First-principles data

Crystal; Theory; d_min(C–Pt), adsorbate C to surface Pt [angstrom]; r_max(C–C), adsorbate-internal bonds [angstrom]
cyclo[CH2CH2CH2CHCHCH] adsorbed on Pt(111); rev-vdW-DF2; 2.12; 1.52